{"compound": "SiO2 on Si3N4", "system": "N atom (bonded to 3 Si at 1.66 to 1.80 Å; 2.6 Å from the defect's centre; 4.0 Å into the amorphous Si3N4 from the interface) at interstitial O (charge -2; 3.2 Å into the amorphous Si3N4 from the interface) in a stack", "method": "DFT-HSE06", "remark": "one small model of the interface; not converged with the cell's size", "ground-state N partial charge from intrinsic atomic orbitals [e]": -1.09}
{"compound": "Si3N4/GaN structure with polar interfaces", "system": "N atom (bonded to 2 Si at 1.70 to 1.71 Å with an angle of 109°; 0.0 Å from the defect's centre; 3.3 Å into the amorphous Si3N4 from the interface at the Ga face (0001) of GaN) at an N dangling bond (backed by two Si) (charge 0; spin moment 1 μB; 3.3 Å into the amorphous Si3N4 from the interface at the Ga face (0001) of GaN) in a stack", "method": "DFT-HSE06", "remark": "one small model of the interface", "ground-state N partial charge from intrinsic atomic orbitals [e]": -0.80}